First-principles data

r²SCAN on HSE06 geometries gives an iron dopant on a gallium site next to a magnesium dopant on a gallium site in wurtzite GaN (charge 0, spin 2, about Cs symmetry, nucleus: Ga with 4 N at 1.94 to 1.99 Å, 3.18 Å from the atom with the most spin, mean of 2 alike) a C_Q(⁶⁹Ga) of 13.5 MHz and a Voronoi atomic spin population ρ of 0.007 electrons.
r²SCAN on HSE06 geometries gives Mo on Ga's site in β-Ga2O3 [C2/m] (charge 0, spin 3/2, on the Ga site with 6 O at a mean 2.00 Å, about Cs symmetry, nucleus: Ga with 6 O at 1.93 to 2.08 Å, 3.09 Å from the atom with the most spin, mean of 2 alike) a C_Q(⁶⁹Ga) of -6.76 MHz and a Voronoi atomic spin population ρ of 0.010 electrons.